First-principles data

Ta at the Dy position (Ta_Dy) in bixbyite dysprosium oxide (on the 24d site with 6 O neighbours at a mean 2.28 Å) was studied in r2SCAN with HSE06 band edges (remark: spin-orbit coupling matters here, and is left out; less sure for a partly filled d or f shell; the host's gap may be too narrow), where its transition level above valence band (0/-1) equals 5.13 eV and its transition level below conduction band (0/-1) equals 0.33 eV.
Within HSE06 + a hydrogenic model with r2SCAN's band mass, Sb at the Cd position (Sb_Cd) in cadmoselite (cadmium selenide) (remark: spin-orbit coupling matters here, and is left out) is found to have a transition level above valence band (+1/0) of 1.57 eV and a transition level below conduction band (+1/0) of 0.02 eV.
Cl on As's site in free-standing monolayer arsenene (buckled honeycomb) was studied in rev-vdW-DF2 (remark: the same atoms are lower as another defect; such values missed their lab check), where its transition level above valence band (0/-1) equals 1.48 eV, its transition level below conduction band (0/-1) equals 0.09 eV and its transition level relative to the vacuum level (0/-1) equals -4.01 eV.
Within HSE06, vanadium (V, which isn't a vacancy) on La's site in hexagonal La2O3 (P-3m1) (in its lowest form at each charge) (remark: not checked against measurements) is found to have a transition level above valence band (+1/0) of 3.02 eV, a pressure coefficient of the transition level's height above the valence band (+1/0) of -18 meV/GPa and a pressure coefficient of the transition level's depth below the conduction band (+1/0) of 23 meV/GPa.
Within dielectric-dependent range-separated hybrid r2SCAN, Sn substitutional at the Mo site of freestanding single-layer 2H-MoTe2 (remark: the defect holds the carrier little better than the perfect sheet does; a charge is only barely stable; such values missed their lab check) is found to have a transition level above valence band (-1/-2) of 1.77 eV, a transition level below conduction band (-1/-2) of 0.14 eV and a transition level relative to the vacuum level (-1/-2) of -3.63 eV.
Ru at the Ga position (Ru_Ga) in gallium phosphide (net spin 2 μB at charge -1 and 3 μB at charge -2) was studied in HISS (remark: the spin is unsure; this method missed its lab check), where its transition level above valence band (-1/-2) equals 2.02 eV and its transition level below conduction band (-1/-2) equals 0.53 eV.
Interstitial F (F_i) in alpha-alumina was studied in HSE06 (remark: a lower state may be missing; a charge may not be stable; the host's gap may be too narrow; this method missed its lab check), where its transition level above valence band (+2/+1) equals 0.90 eV and its transition level below conduction band (+2/+1) equals 7.21 eV.
Within r2SCAN, Cr at the Hf position (Cr_Hf) in monoclinic hafnium oxide (P2_1/c, #14) (net spin 2 μB at charge 0 and 3 μB at charge -1) (remark: this method missed its lab check) is found to have a transition level above valence band (0/-1) of 1.15 eV and a transition level below conduction band (0/-1) of 3.44 eV.
Ce on Al's site in wurtzite AlN (P63mc) was studied in G₀W₀@r2SCAN + r2SCAN relaxation energies (remark: less sure for a partly filled d or f shell; the host's gap may be too narrow; a doubtful quasiparticle; not converged with the cell's size; not checked against measurements), where its transition level above valence band (+1/0) equals 2.93 eV.
A N–vacancy defect pair (N_C–V_Si) in 4H-silicon carbide (P6_3mc, #186) (in its lowest form at each charge) was studied in r2SCAN (remark: its two charges lie on unlike sites or axes; not checked against measurements), where its transition level above valence band (0/-1) equals 1.09 eV, its pressure coefficient of the transition level's height above the valence band (0/-1) equals -2 meV/GPa and its pressure coefficient of the transition level's depth below the conduction band (0/-1) equals 4 meV/GPa.
Within rev-vdW-DF2, substitutional point defect Sb_N in an unsupported h-BN monolayer (remark: such values missed their lab check) is found to have a transition level above valence band (+1/0) of -0.53 eV, a transition level relative to the vacuum level (+1/0) of -6.50 eV, a transition level above valence band (0/-1) of 4.50 eV and a transition level relative to the vacuum level (0/-1) of -1.47 eV.
Within HSE06, Sn at the Ga position (Sn_Ga) in ordered Ga0.125Al0.875N (Cm, #8) (an ordered alloy) (remark: the host's gap may be too narrow; this method missed its lab check) is found to have a transition level above valence band (+1/-1) of 4.49 eV and a transition level below conduction band (+1/-1) of 0.74 eV.
Within r2SCAN+rVV10, Cl_S in free-standing monolayer penta-PdS2 (remark: the carrier is lower when delocalised; such values missed their lab check) is found to have a transition level above valence band (+1/0) of -0.60 eV, a transition level below conduction band (+1/0) of 2.04 eV and a transition level relative to the vacuum level (+1/0) of -6.35 eV.
Within HSE06, Ru at the As position (Ru_As) in monoclinic arsenic telluride (on the 4i site with 6 Te neighbours at a mean 2.87 Å) (remark: spin-orbit coupling matters here, and is left out; less sure for a partly filled d or f shell; this method missed its lab check) is found to have a transition level above valence band (0/-1) of 0.29 eV and a transition level below conduction band (0/-1) of 0.47 eV.
Within r2SCAN with HSE06 band edges, N on O's site in HfZrO4 (Cmmm) (on the 4g site with 1 Hf + 2 Zr neighbours at a mean 2.10 Å) (remark: the host's gap may be too narrow; this method missed its lab check) is found to have a transition level above valence band (0/-1) of 1.80 eV and a transition level below conduction band (0/-1) of 3.50 eV.
an extra Sc atom in amorphous SiO2 (mean over cells' lowest sites) was studied in HSE06 on r2SCAN geometries (remark: not checked against measurements; a learned potential made the glass), where its transition level above valence band (+3/+2) equals 2.49 eV, its transition level above valence band (+2/+1) equals 3.04 eV and its transition level above valence band (+1/0) equals 5.44 eV.